Computed values

[r2SCAN+rVV10] TMCS on bare Ru(0001), molecular adsorption, coverage 0.99 nm⁻² (remark: at best metastable, as a reacted form is lower in r2SCAN+rVV10): shortest bond from adsorbate Cl to surface Ru = 2.54 Å, largest Si-Cl bond length change upon adsorption = 0.062 Å, largest Si-C bond length change upon adsorption = -0.010 Å
[rev-vdW-DF2] SiCl4 on clean RuAl(110), molecular adsorption, coverage 1.00 nm⁻² (remark: at best metastable, as a reacted form is lower in r2SCAN+rVV10): shortest bond from adsorbate Cl to surface Ru = 2.62 Å